compound, symmetry, case, theory, remark, result
Ga vacancy near the Al₂O₃/As-terminated In₀.₅Ga₀.₅As(001) interface, -, "8.4 Å into the In0.5Ga0.5As from interface 2, the lower As-terminated (001) face of In0.5Ga0.5As against Al2O3, at a site bonded to 4 As", HSE06, one site in one model; the defect moves or rebonds away from this site, "M_tot (spin) for charge state 0 1 μ_B; smallest As-As interatomic distance across the vacant site (charge state 0) 2.48 Å; largest atomic Hirshfeld spin population, on Ga, charge state 0 0.35 μ_B"
pristine InP (110) facet, -, "N atom (in C2H6N; bonded to 2 C, and to In of the surface) of the adsorbed product of the step Ti(NMe2)4 → Ti(NMe2)3* + NMe2*, coverage 0.68 per nm²", r²SCAN ΔSCF on r²SCAN+rVV10 geometries, "its lab check passed, but had no case like this; the product may have lower forms", binding energy Eb of the nitrogen 1s level with respect to the vacuum level of the surface without adsorbates (calibrated to one measured line) 401.83 eV
the gas-phase ligand exchange ScHBr2 + SiH4 → ScH2Br + SiH3Br, -, -, ωB97X-D3(BJ), -, "r(Sc–Br) of the reacting bond in the first reactant 2.43 Å; Sc-Br Mayer BO (reacting bond, reactant 1) 1.06; Hirshfeld stockholder charge of the first reactant's scandium atom 0.65 e; r(Si-H) for the reacting bond of reactant 2 1.48 Å; Mayer bond order (MBO) of the reactive Si–H bond in the second reactant 0.96; silicon partial charge in reactant 2 (Hirshfeld scheme) 0.29 e"
wurtzite AlN, P63mc, "C on N's site next to Ge on Al's site, charge -1, spin 1/2, about Cs symmetry, nucleus: Al with 4 N at 1.86 to 1.92 Å, 3.15 Å from the atom with the most spin", r²SCAN on HSE06 geometries, this charge is never the stable one; the isotropic part lacks core polarization, isotropic hyperfine parameter a for ²⁷Al 15.4 MHz; ²⁷Al dipolar hyperfine coupling b (A∥ = a_iso + 2b) 1.69 MHz
bimolecular oxidative-addition reaction between PtCl₂(CO)₂(g) and HBr(g) producing PtHBrCl₂(CO)₂(g), -, -, ωB97M-V//ωB97X-D3(BJ), this method missed its lab check on transition metals' reaction enthalpies, heat of reaction ΔH at 298 K 86.7 kJ/mol; ΔG of reaction at 100 °C and 1 bar 136.1 kJ/mol; ΔG of reaction at 200 °C and 1 bar 149.9 kJ/mol; ΔG of reaction at 300 °C and 1 bar 163.7 kJ/mol; ΔG of reaction at 400 °C and 1 bar 177.5 kJ/mol
a Ga vacancy with added H near the interface of amorphous SiO2 on β-Ga2O3(-201), -, 2.5 Å into the β-Ga2O3 from interface 1, r2SCAN, one site in one model; shallow levels aren't counted; includes a wider rearrangement of the stack, stable defect charge with Fermi energy at the valence band top of β-Ga₂O₃ 2 e; thermodynamically stable charge state with Fermi level at the conduction band edge of β-Ga₂O₃ -2 e
C, Fd-3m, "vanadium (V, which isn't a vacancy) on C's site, charge 0, spin 1/2, about D2d symmetry, nucleus: C with 4 C at 1.54 to 1.56 Å, 2.97 Å from the atom with the most spin, mean of 4 alike", PBEsol on HSE06 geometries, not a gapped ground state in this method, ¹³C Fermi contact term a -0.81 MHz; dipolar ¹³C hyperfine coupling constant T (A∥ = a_iso + 2T) 0.69 MHz; net unpaired spin inside the atomic Voronoi polyhedron 0.000 electrons
hydrolytic Si–N scission by the acid H₃O⁺(aq) in a SiF₃-NHSi(NH₂)₃ cluster representing silicon nitride, -, "3 further explicit waters, etchant at 1 mol/L, associative path", r²SCAN-D4/SMD//B3LYP-D4, this method missed its lab check; the change with temperature is unreliable; ωB97M-V's Si-N barriers are far below those from measured etch rates, log10(k_Eyring/s⁻¹) per bond at 80 °C with 1 mol/L etchant 9.5; log10(k_Eyring/s⁻¹) per bond at 160 °C with 1 mol/L etchant 10.0
gaseous VCl3(OtBu), -, name: (tert-butoxo)trichlorovanadium, PBE0-D3(BJ)//ωB97X-D3(BJ), not checked against measurements, first vertical ionization energy 8.62 eV; adiabatic ionization potential 8.21 eV; VEA 2.54 eV; EA_ad 3.17 eV; anion VDE 3.69 eV
normal Si–O bond near the interface of SiO₂ with the polar faces of Al₀.₂₅Ga₀.₇₅N, -, "1.6 Å into the amorphous SiO2 from interface 1, the metal face, (0001), of Al0.25Ga0.75N against SiO2, total charge 0, reaction: Si-O + H2O → Si-OH + H-O", HSE06, one path at one site in one model; may include a change elsewhere in the stack; not checked against measurements, energy at the top of the minimum-energy path relative to the unreacted neutral site and isolated H₂O 0.74 eV; energy of the reaction-path end point relative to the neutral site and H₂O at infinite separation -2.32 eV
"Pt(MeCp)Me3 adsorbed on GaN(0001), with NH2 on three in four of the top Ga atoms and NH3 on the rest", -, "coverage 0.95 per nm², intact", HSE06-D3//r²SCAN+rVV10, not checked against measurements; the slab has an unscreened polarization field, E_ads (negative for stable adsorption) -0.67 eV
"In-Ga-Zn oxide (amorphous, 4:2:3 metal atomic ratio)", -, "H atom (neighbours Zn at 1.69 Å (which has 2 O), Zn at 1.82 Å (3 O); nearest O at 2.54 and 2.58 Å) at an O vacancy with one H 2.2 Å away (charge -1; as H on metal; the missing O was bonded to 1 In, 1 Ga and 2 Zn; the metals nearest to the vacant site are Zn at 1.4 Å, Ga at 1.5 Å, Zn at 2.0 Å, In at 2.4 Å and Zn at 3.4 Å)", r2SCAN, "such values missed their lab check, which had only other elements; a learned potential made the glass; it may ionize in a larger cell; metals trap two of the electrons, and in HSE06 such forms are almost never as stable as charge +1; the sign means little, as η is near 1", ²H quadrupole coupling constant C_Q 0.030 MHz; electric field gradient asymmetry parameter 0.92
"SiO₂ (amorphous, 4.1 surface F per nm²)", -, "O atom (bonded to C and Hf; one of 3 alike) of intact adsorbed Hf(OMe)4, coverage 0.69 per nm²", r²SCAN ΔSCF on r²SCAN+rVV10 geometries, "not checked against measurements; one small patch, and a learned potential made the glass; the surface is metastable, as it has a lower form; at best metastable, as a reacted form is lower", O 1s BE shift (ref. O bound to C and Hf in Hf(OMe)4 vapor) 0.69 eV; initial-state part of the O 1s shift (relative to O bonded to C and Hf in gaseous Hf(OMe)4) 1.25 eV; final-state (screening) part of the O 1s shift (relative to O bonded to C and Hf in gaseous Hf(OMe)4) -0.56 eV
TiN(001)/a-Al₂O₃/TiN(001) stack with 5.2 extra O atoms per nm², -, Ti atom (bonded to 5 N at 1.93 to 2.14 Å; 2.3 Å from the defect's centre; 0.3 Å into the electrode from the electrode's outer plane) at an O vacancy (2.1 Å into the amorphous Al2O3 from the electrode's outer plane) in a stack, r2SCAN, "one small model of the interface; the stack has a lower, rebuilt form", Ti Bader charge (ground state) 1.88 e
fragmentation of adsorbed CHCHCHCHCH into CHCHCHCH and CH adspecies on Al-terminated Ni₂Al₃(101̄1), -, -, optB88-vdW//rev-vdW-DF2, the same calculation in rev-vdW-DF2 missed its lab check, Ea from the adsorbed reactant 0.86 eV
"Si(100)(2×1)-Cl, one Cl atop each dimer atom", -, "etch step (*Si)2(*SiCl)SiCl + H(g) → (*Si)(*SiCl)SiHCl + *Si• (H• breaking the Si-Si back bond), 1.18 nm² cell", r²SCAN+rVV10, the saddle may be that of another motion, "Si-H separation at the saddle point (bond formed in the reaction) 3.75 Å; r‡(Si-Si), bond cleaved in the reaction 2.36 Å; lower bound on the imaginary frequency of the first-order saddle point 86 cm-1"